Simulation summary

At the r2SCAN level, tetragonal (P42/nmc) ZrO2 with uncompensated vacancies on 1.56% of the O sites (clamped to the polar phase's (001) plane at +2% biaxial strain, in its own lowest orientation, Zr32O63 cell) (remark: the same calculation in r2SCAN+rVV10 missed its lab check; the tetragonal cell is distorted, and is tetragonal only on average) shows an energy referenced to the polar Pca21 film of -29.3 meV per formula unit.
According to r2SCAN, Sn-doped t-ZrO2 (P42/nmc, 6.25% Sn on cation sites) (lattice-matched to the polar phase's (001) plane under -2% biaxial strain, own minimum-energy orientation, cation disorder from a single Zr30Sn2O64 SQS) (remark: the same calculation in r2SCAN+rVV10 missed its lab check) has an energy referenced to the polar Pca21 film of 24.5 meV per formula unit.